amorphous B0.6Al0.4O1.5 on monolayer WSe2 by r²SCAN (remark: a learned potential made the glass; this method failed its lab check) => density of the dielectric 2.106 g/cm3, high-frequency dielectric constant of the insulator 2.210
amorphous Hf0.6Ti0.4O1.45N0.36 on GaN by r²SCAN (remark: a learned potential made the glass) => density of the dielectric 7.162 g/cm3, high-frequency dielectric constant of the insulator 5.136
a-Al0.5Si0.5N1.17/ML WSe2 by r²SCAN (remark: a learned potential made the glass; this method failed its lab check) => density of the dielectric 2.800 g/cm3, high-frequency dielectric constant of the insulator 3.955
a-YO1.09N0.27/4H-SiC by r²SCAN (remark: a learned potential made the glass) => density of the dielectric 4.859 g/cm3, high-frequency dielectric constant of the insulator 4.306
a-Zr0.7Ta0.3O2.15/GaN by r²SCAN (remark: a learned potential made the glass) => density of the dielectric 5.855 g/cm3, high-frequency dielectric constant of the insulator 4.236
amorphous Si1O0.8N0.8 on Ge by r²SCAN (remark: a learned potential made the glass; this method failed its lab check) => density of the dielectric 2.489 g/cm3, high-frequency dielectric constant of the insulator 2.884
a-Zr0.8Ta0.2O2.1/Si3Ge by r²SCAN (remark: a learned potential made the glass; this method failed its lab check) => density of the dielectric 5.717 g/cm3, high-frequency dielectric constant of the insulator 4.377
a-La0.8Mg0.2O1.4/4H-SiC by r²SCAN (remark: a learned potential made the glass) => density of the dielectric 5.582 g/cm3, high-frequency dielectric constant of the insulator 3.969
a-Sc0.6Ti0.4O1.7/Si by r²SCAN (remark: a learned potential made the glass; this method failed its lab check) => density of the dielectric 3.516 g/cm3, high-frequency dielectric constant of the insulator 4.293
a-Hf0.7B0.3O1.85/GaP by r²SCAN (remark: a learned potential made the glass; this method failed its lab check) => density of the dielectric 7.058 g/cm3, high-frequency dielectric constant of the insulator 3.530
amorphous Si0.7Y0.3O1.85 on GaN by r²SCAN (remark: a learned potential made the glass) => density of the dielectric 3.134 g/cm3, high-frequency dielectric constant of the insulator 2.604
a-Hf0.9Al0.1O1.19N0.51/Ga2AsP by r²SCAN (remark: a learned potential made the glass; this method failed its lab check) => density of the dielectric 9.011 g/cm3, high-frequency dielectric constant of the insulator 4.977
a-Hf2Y2O7/AlGaAs2 by r²SCAN (remark: a learned potential made the glass; this method failed its lab check) => density of the dielectric 7.044 g/cm3, high-frequency dielectric constant of the insulator 3.930
a-AlSmO3/4H-SiC by r²SCAN (remark: a learned potential made the glass) => density of the dielectric 5.323 g/cm3, high-frequency dielectric constant of the insulator 3.332
a-Si0.6Ta0.4O1.89N0.21/GaN by r²SCAN (remark: a learned potential made the glass) => density of the dielectric 4.158 g/cm3, high-frequency dielectric constant of the insulator 2.852
amorphous Sc0.7Ti0.3O1.65 on 4H-SiC by r²SCAN (remark: a learned potential made the glass) => density of the dielectric 3.529 g/cm3, high-frequency dielectric constant of the insulator 4.271
a-HfO2/GaN by r²SCAN (remark: a learned potential made the glass) => density of the dielectric 8.912 g/cm3, high-frequency dielectric constant of the insulator 4.128
amorphous Zr0.9Sc0.1O1.19N0.51 on GaN by r²SCAN (remark: a learned potential made the glass) => density of the dielectric 5.243 g/cm3, high-frequency dielectric constant of the insulator 5.510
a-Ta0.7Hf0.3O2.35/4H-SiC by r²SCAN (remark: a learned potential made the glass) => density of the dielectric 7.261 g/cm3, high-frequency dielectric constant of the insulator 3.925
amorphous Ca0.6La0.4O1.2 on 4H-SiC by r²SCAN (remark: a learned potential made the glass) => density of the dielectric 4.189 g/cm3, high-frequency dielectric constant of the insulator 3.529
amorphous MgO on 4H-SiC by r²SCAN (remark: a learned potential made the glass) => density of the dielectric 2.906 g/cm3, high-frequency dielectric constant of the insulator 2.899
a-Si0.9Tm0.1O1.95/4H-SiC by r²SCAN (remark: a learned potential made the glass) => density of the dielectric 2.776 g/cm3, high-frequency dielectric constant of the insulator 2.235
a-CaZrO3/GaN by r²SCAN (remark: a learned potential made the glass) => density of the dielectric 4.048 g/cm3, high-frequency dielectric constant of the insulator 3.629
a-Y2O3/ML MoSe2 by r²SCAN (remark: a learned potential made the glass; this method failed its lab check) => density of the dielectric 4.997 g/cm3, high-frequency dielectric constant of the insulator 3.810
a-P0.8La0.2O2.3/ML MoS2 by r²SCAN (remark: a learned potential made the glass; this method failed its lab check) => density of the dielectric 2.716 g/cm3, high-frequency dielectric constant of the insulator 2.275
a-BeHfO3/GaN by r²SCAN (remark: a learned potential made the glass) => density of the dielectric 7.036 g/cm3, high-frequency dielectric constant of the insulator 3.651
a-Ho0.9Si0.1O1.55/GaN by r²SCAN (remark: a learned potential made the glass) => density of the dielectric 8.108 g/cm3, high-frequency dielectric constant of the insulator 3.685
a-Ga0.9Al0.1O1.09N0.27/GaN by r²SCAN (remark: a learned potential made the glass) => density of the dielectric 4.904 g/cm3, high-frequency dielectric constant of the insulator 3.772
a-B0.6Sc0.4O1.5/4H-SiC by r²SCAN (remark: a learned potential made the glass) => density of the dielectric 2.461 g/cm3, high-frequency dielectric constant of the insulator 2.789
a-Zr0.6Ca0.4O1.6/InGaP2 by r²SCAN (remark: a learned potential made the glass; this method failed its lab check) => density of the dielectric 4.273 g/cm3, high-frequency dielectric constant of the insulator 3.805
a-La0.8Ta0.2O1.7/GaN by r²SCAN (remark: a learned potential made the glass) => density of the dielectric 6.634 g/cm3, high-frequency dielectric constant of the insulator 4.224
amorphous Si0.7Ga0.3O1.85 on GaN by r²SCAN (remark: a learned potential made the glass) => density of the dielectric 2.716 g/cm3, high-frequency dielectric constant of the insulator 2.291